First-principles data

r2SCAN+rVV10 run on CsZn2Sb2 (I4/mmm, #139) finished: net magnetic moment μ = 0.00 μ_B/atom
PBE run on NaBrF4 (I4/mcm) finished: net magnetic moment μ = 0.00 μ_B/atom
r2SCAN run on Li3Co2Si2 (R-3m, #166) (remark: the magnetic order is undecided) finished: net magnetic moment μ = 0.04 μ_B/atom
PBE run on NaCo5O8 (F-43m, #216) finished: net magnetic moment μ = 0.29 μ_B/atom